According to a mean-field microkinetic model on r2SCAN+rVV10//rev-vdW-DF2 (worse than guessing on published processes), PtSi deposition on the Si-terminated (011) face of PtSi (indexed with b < a < c) by thermal ALD with successive exposures to Pt(PF3)4, SiH4 and H2 (doses: 10 Pa for 2 s then 100 Pa for 10 s then 100 Pa for 10 s, with 5 s purges) (remark: this model missed its lab check; growth from the precursor alone may be false; its growth probably isn't truly self-limited; saturation is unsure, as dense layers rebuild the surface; self-limited growth) has a net Pt atom uptake per ALD cycle at 300 °C of 0.36 atoms/nm² and a net Si atom uptake per ALD cycle at 300 °C of 0.36 atoms/nm².